| formula | space group | theory | remark | formation energy per atom [eV/atom] |
|---|---|---|---|---|
| Mg2SnTe4 | I-42m | DFT-HSE06 | - | -0.64 |
| Al₄Co₂CuIr | R3̄m | OFR2 | doubtful: it includes the strain energy of another functional's geometry | -0.57 |